DFT (PBE) gives trigonal sulfur in P3₁21 (remark: doubtful) an electron effective mass of 1.68 m_e. r2SCAN meta-GGA predicts that monoclinic Ag₃Au₂InSn₂ in Pm ([001] axis strained uniaxially by -1.6%) has a longest distance from Ag to its first shell of neighbours of 3.310 Å and a mean transverse strain of 0.661 %.